First-principles data

r²SCAN+rVV10 predicts that Nb$_2$CTeSe (#156) has a single-layer thickness (outermost atoms, center to center) of 6.10 Å, a lattice strain on going from bulk to free-standing monolayer of 0.0 %, an interlayer spacing in the crystal of 9.43 Å and a shortest interlayer contact of 3.85 Å. DFT-r2SCAN gives the (001) face of BaSi(PO$_4$)$_2$ (#12) (top layer half a layer of Ba, then O) a surface energy σ of 0.91 J/m^2. DFT-HSE06 gives N on the Se site (N$_{\mathrm{Se}}$) in Cu$_2$MgSiSeS$_3$ (#8) (remark: further charges may be stable) a (0/-1) defect level above the top of the valence band of 0.47 eV and a (0/-1) defect level below the bottom of the conduction band of 2.22 eV. r²SCAN+rVV10 gives Sb$_8$Se$_3$S$_9$ (#2) an average volume per atom of 25.4 Å³ per atom.